Computed values

formula	symmetry	method	maximum site-projected spin moment [Bohr magnetons]
Li3Co3RuO8 (lithium cobalt ruthenium oxide)	R-3m, #166	DFT (r2SCAN)	1.490